Simulation summary

Crystal  Case  Method  Remark  Result
Ir(cyclo[C(CH$_2$CH$_2$)CHCHCHCH])(chd)* → Ir(chd)* + cyclo[C(CH$_2$CH$_2$)CHCHCHCH]* on Ir(100)  chd: 1,3-cyclohexadiene  harmonic transition-state theory on optB88-vdW//rev-vdW-DF2  the same calculation in rev-vdW-DF2 missed its lab check on barriers  log10 of the reverse rate constant in s⁻¹ at 300 °C, per site at unit coverages -0.1
Rh(hfac)* to Rh(CF$_3$C(O)CC(CF$_3$)O)* + H* on rhodium(100)  hfac: hexafluoroacetylacetonate  harmonic transition-state theory on rev-vdW-DF2  this method missed its lab check on barriers; a bond is so stretched that an adsorbate may be little more than its pieces; a ligand is bound by another atom than usual; the barrier may be far too high, as the path may not begin at the reactant's lowest pose  log10 of the reverse rate constant in s⁻¹ at 300 °C, per site at unit coverages 4.6
the reaction HCOOH* → COOH* + H* on Ru(0001) precovered with 4.9 C2H5 per nm²  1.02 nm² cell  harmonic transition-state theory on RPBE//rev-vdW-DF2  the layer has a lower arrangement that the search missed; the search may have missed a lower arrangement of the layer; the barrier may be far too high, as the top wasn't joined to the reactant; no saddle, as the path falls straight to the products  log10 of the reverse rate constant in s⁻¹ at 300 °C, per site at unit coverages 4.1
HCHO* → HCO* + H* on Mo(110) precovered with 10.7 O/nm²  lateral cell area: 1.12 nm²  harmonic transition-state theory on r2SCAN+rVV10//rev-vdW-DF2  the same calculation in rev-vdW-DF2 missed its lab check on clean surfaces' barriers; the layer rearranges into a lower form than its reference; the layer has a lower arrangement that the search missed  log10 of the reverse rate constant in s⁻¹ at 300 °C, per site at unit coverages 3.2
Si$_3$H$_8$* → SiH$_3$SiH$_2$SiH$_2$* + H* on Co/Si-terminated CoSi(100) with 1.3 iPr-amd per nm²  1.56 nm² cell, iPr-amd: N,N'-diisopropylacetamidinate  harmonic transition-state theory on RPBE//rev-vdW-DF2  no saddle, as the path falls straight to the products  log10 of the reverse rate constant in s⁻¹ at 300 °C, per site at unit coverages 11.5; decadic logarithm of the reactive sticking coefficient at 300 °C in the absence of blocking by the layer 0.0
fragmentation of adsorbed SiH$_3$Cl into adsorbed SiH$_3$ and one chlorine adatom on the Si-terminated (112) face of tetragonal WSi$_2$ with silicon predeposited at an areal density of 14.5 atoms/nm²  lateral cell area: 1.24 nm²  harmonic transition-state theory on rev-vdW-DF2  this method missed its lab check on clean surfaces' barriers; the surface itself rearranges; the search may have missed a lower arrangement of the layer  log10 of the reverse rate constant in s⁻¹ at 300 °C, per site at unit coverages -4.1
elementary step SiH$_2$I$_2$* → SiH$_2$I* + I* on TaSi$_2$(10$\bar{1}$2) (Si termination) with CH$_3$ pre-adsorbed at 7.9 per nm²  lateral cell area: 1.53 nm²  harmonic transition-state theory on RPBE//rev-vdW-DF2  the surface itself rearranges; an adsorbed state may be short-lived; the layer rearranges into a higher form than its reference, and a lower one may exist; the layer has a lower arrangement that the search missed; a lower path, on which other bonds change too, may exist; the barrier may be too low, as DFT didn't follow the whole path  log10 of the reverse rate constant in s⁻¹ at 300 °C, per site at unit coverages -3.4
cleavage of SiH$_2$Cl$_2$* into SiH$_2$Cl* and Cl* on the (111) face of Ni/Si-terminated NiSi predosed with 1.9 Me-amd per square nanometre  1.54 nm² cell, Me-amd: N,N'-dimethylacetamidinate  harmonic transition-state theory on RPBE//rev-vdW-DF2  the layer rearranges into a higher form than its reference, and a lower one may exist; the search may have missed a lower arrangement of the layer; getting through the layer probably has a higher barrier; an earlier saddle may be higher  log10 of the reverse rate constant in s⁻¹ at 300 °C, per site at unit coverages -8.4